{"formula": "ordered AgGa0.5Al0.5Se2", "sg": "I-4", "xc": "DFT (r2SCAN)", "theoretical E_g [eV]": 1.30}
{"formula": "Mg3ZnS4", "sg": "R-3m", "xc": "optB86b-vdW", "theoretical E_g [eV]": 1.73}
{"formula": "TiPt", "sg": "P21/m", "xc": "v2-sregTM", "theoretical E_g [eV]": 0.00}
{"formula": "ordered YOI0.75Br0.25", "sg": "Cm", "xc": "HSE06+D3(BJ)", "theoretical E_g [eV]": 4.10}
{"formula": "ordered Cs0.5K0.5CaP", "sg": "P4mm", "xc": "hybrid DFT (HSE06)", "theoretical E_g [eV]": 2.13}
{"formula": "CsAlF4", "sg": "P4/mmm", "case": "keeping the RbAlF4 lattice", "xc": "BEEF-vdW", "theoretical E_g [eV]": 7.52}
{"formula": "TaPt", "sg": "Cmcm", "case": "+3% biaxial strain in the (010) plane", "xc": "DFT (PBEsol)", "theoretical E_g [eV]": 0.00, "measured": "unstrained TaPt (phase not stated): band gap 0 eV (a metal, no gap)"}
{"formula": "K2HgSnSe4", "sg": "I-42m", "case": "+3% biaxial strain parallel to (001), zero out-of-plane strain", "xc": "PBEsol+D3(BJ)", "theoretical E_g [eV]": 1.57, "measured": "unstrained K2HgSnSe4 (tetragonal): band gap 2.01 eV"}